Simulation summary

## tetragonal MgCdSi<sub>2</sub>As<sub>4</sub> [No. 82]
r2SCAN+D3(BJ) results
remark: doubtful: it includes the strain energy of another functional's geometry
formation energy: -0.30 eV/atom

## monoclinic CoGe [C2/m], (100) surface, 17.1 Å film
GGA-PBE results
remark: doubtful: the average over energy may be far from the value at the Fermi level itself, and can even change the other way
density of states within about 0.2 eV of the Fermi level: 0.667 states/eV per atom